DFT results

InGaZnO4 in a low-density amorphous state at 5.24 g/cm³, O atom (bonded to 2 In and 2 Zn; 3.39 Å from the defect) at an O vacancy (charge 0; the missing O was bonded to 1 In, 1 Ga and 1 Zn; nearest metals Ga at 1.4 Å, Zn at 1.8 Å, In at 2.2 Å, Zn at 3.0 Å and In at 3.5 Å)
functional: r2SCAN
remark: such values missed their lab check; a learned potential made the glass; the sign means little, as η is near 1
quadrupole coupling C_Q of ¹⁷O: -3.24 MHz
field-gradient asymmetry η: 0.97